Simulation summary

At the HSE06 on r²SCAN geometries level, an O atom (neighbours Ga at 1.87 Å (which has 5 O), Ga at 1.90 Å (5 O), Ga at 2.09 Å (4 O), Ga at 2.11 Å (5 O); 2.28 Å from the defect) at an O vacancy holding one H (charge 0; as H on metal; the missing O was bonded to 3 Ga; nearest metals Ga at 1.6 Å, Ga at 1.8 Å, Ga at 2.3 Å, Ga at 3.3 Å and Ga at 3.7 Å) in amorphous Ga2O3 (remark: not checked against measurements; a learned potential made the glass; this form is never the stable one in HSE06) shows a ¹⁷O isotropic hfcc of -121 MHz, a ¹⁷O hyperfine principal value (smallest in magnitude) of -109 MHz, a ¹⁷O hyperfine principal value (intermediate in magnitude) of -110 MHz and an oxygen-17 principal hyperfine parameter A of largest magnitude of -145 MHz.

At the LAK on r²SCAN geometries level, an O atom (neighbours Ga at 1.94 Å (which has 3 O), In at 2.11 Å (5 O), In at 2.20 Å (5 O), In at 2.28 Å (6 O); 3.57 Å from the defect) at an O vacancy holding one H (charge 0; as H on metal; the missing O was bonded to 2 In and 1 Ga; nearest metals Ga at 1.9 Å, In at 2.3 Å, Zn at 2.7 Å, In at 2.7 Å and In at 3.6 Å) in melt-quenched amorphous InGaZnO4 (quench rate 270 K/ps) (remark: not checked against measurements; a learned potential made the glass; it may ionize in a larger cell; this form is never the stable one in HSE06) shows a ¹⁷O isotropic hfcc of -78.4 MHz, a ¹⁷O hyperfine principal value (smallest in magnitude) of -69.3 MHz, a ¹⁷O hyperfine principal value (intermediate in magnitude) of -69.5 MHz and an oxygen-17 principal hyperfine parameter A of largest magnitude of -96.6 MHz.